Computed values

At the ωB97M-V//ωB97X-D3(BJ) level, the gas-phase dissociation Ga(OAc)2⁻ (rearranged) → Ga(OAc)⁻ + OAc (remark: not checked against measurements) shows a dissociation energy at 0 K of 4.72 eV. At the LAK on r2SCAN geometries level, a Zn atom (neighbours O at 1.89, 1.92, 1.95 and 2.08 Å; nearest metal Ga at 3.15 Å; 2.8 Å from the defect) at interstitial H (charge 0; as H on metal; nearest metals Zn at 1.7 Å, Ga at 2.1 Å, Zn at 2.8 Å, Ga at 3.2 Å and In at 3.4 Å) in non-crystalline InGaZnO4 formed by cooling at 3 kelvin per picosecond (remark: a learned potential made the glass; the isotropic part lacks core polarization; this form is never the stable one in HSE06) shows an isotropic ⁶⁷Zn hyperfine coupling of -4.3 MHz, a principal ⁶⁷Zn hyperfine value (smallest in size) of -3.9 MHz, a principal ⁶⁷Zn hyperfine value (middle in size) of -4.4 MHz and a principal ⁶⁷Zn hyperfine value (largest in size) of -4.6 MHz. According to r2SCAN+rVV10//rev-vdW-DF2, Rh(cyclo[C(CHCH3)CHCHCHCH])(chd) adsorbed on Rh(111) (chd: 1,3-cyclohexadiene) (remark: the same calculation in rev-vdW-DF2 missed its lab check; the slab's lower magnetic state isn't used) has a formation energy (against Rh(s), CH4(g) and H2(g)) of 11.69 eV. According to r2SCAN+rVV10, one triplet O2 molecule in bridged organosilica glass (SiCOH) with 25% CH2 and 75% O bridges (simulated as Si32C16O48H32) (at one cell's lowest site, centred 2.33 Å from the nearest atom of the undisturbed glass, closest contact O to H 2.52 Å, at rest) (remark: the glass is a bond-switching model; the search can miss sites where the gas takes an electron or reacts) has a harmonic wavenumber of the guest with the glass held still (highest mode) of 1640 cm-1, a harmonic wavenumber of the guest with the glass held still (2nd highest mode) of 120 cm-1, a harmonic wavenumber of the guest with the glass held still (3rd highest mode) of 90 cm-1, a harmonic wavenumber of the guest with the glass held still (4th highest mode) of 90 cm-1, a harmonic wavenumber of the guest with the glass held still (5th highest mode) of 60 cm-1 and a harmonic wavenumber of the guest with the glass held still (6th highest mode) of 40 cm-1. According to transition-state theory on optB88-vdW//r2SCAN+rVV10, MoF6 adsorbed on a full inhibitor layer of aniline (bound by aniline → C6H6N* + ½ H2; 4.5 per nm²) on clean (100)-oriented TiN surface (1.78 nm² cell) (remark: not checked against measurements; it binds more strongly between the inhibitors; the adsorbed precursor is ionized, so this holds only at about one per cell; with estimated vibrations) has a Arrhenius activation energy of molecular desorption (400 °C) of 0.96 eV, a log10 of the rate constant of molecular desorption in s⁻¹ (250 °C) of 6.0, a log10 of the rate constant of molecular desorption in s⁻¹ (400 °C) of 8.1 and a log10 of the rate constant of molecular desorption in s⁻¹ (550 °C) of 9.4. According to HSE06 on r2SCAN geometries, the recoil ejection of Si(OH)2 from the surface of α-quartz SiO2(0001) with 9.7 geminal silanols per nm² (kick along the outward normal to the group Si(OH)2 as a whole, which has 2 Si-O bonds to the surface and whose Si lies 1.00 Å below the highest atom, 1.44 nm² cell at 0 K) (remark: not checked against measurements) has a frozen-atom removal energy (to take neutral Si(OH)2 far away with every atom frozen) of 11.65 eV. According to r2SCAN-D4//ωB97X-D3(BJ), the GaH2(C2H4) + H⁻ channel of DEA to gaseous GaH3(C2H4) (remark: not checked against measurements) has a thermochemical threshold energy at 0 K of 2.10 eV. At the ωB97M-V/SMD//B3LYP-D4 level, the first intermediate in the aqueous cleavage of the Si-Si bond of Si(SiH3)2(OH)-SiH3 (a cluster model of silicon) by water (6 further explicit waters, in pure water, associative path; at this point: adduct) shows a Si-Si Wiberg bond order (bond to the leaving group) of 0.78, an intrinsic atomic orbital charge on the central Si of 0.71 e and an intrinsic atomic orbital charge on the leaving Si of 0.14 e. At the RPBE level, the Σ37 (750)[001] symmetric tilt grain boundary in bcc Ta (remark: the same calculation in r2SCAN missed its lab check) shows a grain boundary energy of 1.053 J/m². According to LDA, wurtzite-type AlN with beryllium substituted on 4.17% and tin on 4.17% of the cation sites (stress-free, one quasi-random Al44Be2Sn2N48 cell) (remark: not checked against measurements) has a lattice constant a of 3.093 Å and a lattice constant c of 4.956 Å. According to r2SCAN with semicore states, an In atom (bonded to 5 O at 2.08 to 2.33 Å) in amorphous indium gallium oxide with an atomic In:Ga ratio of 2:1 (defect-free, quenched sample 1) (remark: such values missed their lab check, which had only other elements; a learned potential made the glass) has a quadrupole coupling C_Q of ¹¹⁵In of -232 MHz. At the r2SCAN+rVV10 level, P42/nmc-phase Hf0.5Zr0.5O2 whose cation sites are 6.25% Y and whose O sites are 1.56% vacant, the vacancies compensating the dopant (clamped to the polar phase's (001) plane at -1% biaxial strain, in its own lowest orientation, one quasi-random Hf15Zr15Y2O63 cell) (remark: this method missed its lab check) shows an energy relative to the polar Pca21 film of 20.6 meV per formula unit. According to transition-state theory on RPBE with r2SCAN+rVV10's prefactor, a single W adatom on W(110) under 3% of biaxial tension (remark: not checked against measurements) has a rate per path of hopping in the easiest direction (25 °C) of 7.8e-05 s⁻¹, a rate per path of hopping in the easiest direction (100 °C) of 0.15 s⁻¹, a rate per path of hopping in the easiest direction (250 °C) of 800 s⁻¹ and a rate per path of hopping in the easiest direction (400 °C) of 94000 s⁻¹. At the PBEsol ΔSCF on HSE06 geometries level, an Al atom (bonded to 3 O at 1.72 to 1.77 Å and 1 F at 1.84 Å; bonded to the added F; 0.4 Å into the amorphous InGaZn4O7 from the interface) at an O vacancy with added 2 F (charge 0; 0.9 Å into the amorphous Al2O3 from the interface) in a stack of Al2O3 on InGaZn4O7 (both amorphous) (remark: atoms' shifts narrowly missed their lab check; one small model of the interface; the frozen core made Al's shifts 12% off in test molecules; includes this model's interface dipole) shows a core-level Al 2p binding-energy shift (relative to the mean line inside the amorphous Al2O3 without the defect) of 0.53 eV, an initial-state part of the Al 2p shift (relative to the mean line inside the amorphous Al2O3 without the defect) of 0.71 eV and a final-state (screening) part of the Al 2p shift (relative to the mean line inside the amorphous Al2O3 without the defect) of -0.18 eV. At the HSE06 level, a Sc substitutional on C in 4H-carborundum in P63mc (4H polytype, hexagonal (h) C site, charge +1, Sc relaxed off the site, like an interstitial beside a vacancy) (remark: from a small supercell, whose images affect the defect strongly) shows a distance from Sc to C (the 3rd to 4th nearest C among the neighbors of Sc and of its starting site) of 2.43 Å, a stretching force constant between Sc and C (the 3rd to 4th nearest C among the neighbors of Sc and of its starting site) of 2.5 eV/Å², a distance from Sc to Si (the 4th to 5th nearest Si among the neighbors of Sc and of its starting site) of 2.45 Å, a stretching force constant between Sc and Si (the 4th to 5th nearest Si among the neighbors of Sc and of its starting site) of 8.7 eV/Å², a distance from Sc to Si (the 6th nearest Si among the neighbors of Sc and of its starting site) of 3.03 Å and a stretching force constant between Sc and Si (the 6th nearest Si among the neighbors of Sc and of its starting site) of 0.3 eV/Å². According to scalar-relativistic MP2, the Li + As system (two neutral atoms in free space) (lowest electronic state found, relative to the separate atoms) (remark: not checked against measurements) has an interaction energy (0.8 Å apart) of 49.83 eV, an interaction energy (0.9 Å apart) of 32.03 eV, an interaction energy (1 Å apart) of 21.44 eV, an interaction energy (1.1 Å apart) of 14.81 eV, an interaction energy (1.2 Å apart) of 10.45 eV and an interaction energy (1.3 Å apart) of 7.463 eV.